(11-20) Ga2BSbAs2 surface (P3m1), 5.8 Å thick layer | r2SCAN | ionisation energy: 5.2 eV
(11-20) Ga2PAs surface (R3m), 3.9 Å thick layer | LDA | γ_surf: 0.7 J/m2
Sr2HfSnO6 (I4/m) | MACE-MPA-0 (machine-learned potential) | formation energy: -3.0 eV/atom
ZnTe, (10-10) film, about 7 Å thick | r2SCAN | ionisation energy: 5.4 eV
H2CdO2 (P-3m1) | PBE+D3(BJ) | a: 3.553 Å | lattice constant c: 4.583 Å [measured: a = 3.48, c = 4.67 Å (CdI2 type)]
HfZrCO (R3m) | PBEsol | formation energy: -1.9 eV/atom
W3Se5S, two-dimensional structure | Stillinger-Weber (force field) (remark: doubtful: the cell and its end members may not have kept one structure) | E_mix (reference: WS2 and WSe2 sheets of the same type): 4.841 meV/atom
SrCaZn4P4 (C2/m) | r2SCAN | calculated density: 4.310 g/cm3 | mean nearest-neighbour (NN) spacing: 2.540 Å | a: 15.60 Å | unit-cell edge length b: 4.049 Å | lattice constant c: 7.007 Å | β (conventional cell): 116.7 deg
AuAg12In3 (Pmmm), cadmium-on-silver substitution (site 5 of 5), with 4.17% cadmium | r2SCAN | a: 4.170 Å | unit-cell edge length b: 5.899 Å | lattice constant c: 11.85 Å | doped-site bond distance d_avg, averaged over the 12 nearest neighbours: 2.965 Å | volume change per atom: 0.477 %
(0001) ilmenite-type magnesium metasilicate surface, 18.3 Å thick layer | PBE+D3(BJ) | ionisation energy: 5.3 eV
YCu2Er (Fm-3m), Au substituting for Cu, 1 in 16 | SevenNet-0 (machine-learned potential) | substitutional energy: -1.2 eV
(110) cadmium oxide surface (F-43m), 9.0 Å thick layer | r2SCAN (remark: doubtful: it includes the strain energy of another functional's geometry) | γ_surf: 0.9 J/m2 [measured: CdO (Fm-3m): mean surface energy 0.5 J/m² (rough surface enthalpy from heat of dissolution of powder, heat of solution calorimetry)]
α-iron | PBEsol | density of electronic states g(E) within roughly 0.4 eV on either side of the Fermi level: 0.937 states/eV per atom | spin polarisation in the vicinity of the Fermi level: 34.61 % | maximum local spin moment: 2.090 μB [measured: ordered moment 2.175 μB (α, for Fe, 300 K, spin moment)]
(101) CoNiSi4 surface (P4/mmm), 9.2 Å thick layer | PBEsol | workfunction: 5.1 eV
(100) IrCoNiSi6 surface (I4mm), 3.8 Å thick layer | PBEsol | density of electronic states g(E) within roughly 0.2 eV on either side of the Fermi level: 0.424 states/eV per atom
WMoTe4 (Pm), sheet, 1 layer | PBE | workfunction: 4.4 eV
Ga8Te3SeS4, sheet | vdW-DF (remark: doubtful) | electron affinity (EA): 4.0 eV
(0001) lutetium fluoride surface (P-3c1), 6.8 Å thick layer | PBE | electron affinity (EA): 2.3 eV
Ga2In6SbAs7 (Amm2) | PET-OMat-S+D3(BJ) (machine-learned potential) | formation energy: -0.2 eV/atom
CuGaAl (F-43m), neutral copper-site vacancy, 24-atom supercell, elemental reference states | PBE+D3 (remark: doubtful: it includes the strain energy of another functional's geometry) | defect formation enthalpy ΔHf: 1.2 eV
manganese sulfide (R-3m), iron-on-manganese substitution, substituted fraction x = 1/14 | LDA (VWN) | total magnetization of the cell: 1 μB | maximum local spin moment: 4.074 μB
(010) CsGeBr2Cl surface (Cm), 8.0 Å thick layer | HSE06@PBE | ionisation energy: 6.5 eV
diiridium phosphide (Fm-3m) | PET-OMat-S (machine-learned potential) | formation energy: -0.4 eV/atom
monoclinic hafnium oxide (P21/c), neutral oxygen self-interstitial, O-rich limit, 24-atom supercell | MACE-MPA-0+D3(BJ) (machine-learned potential) | defect formation enthalpy ΔHf: 1.6 eV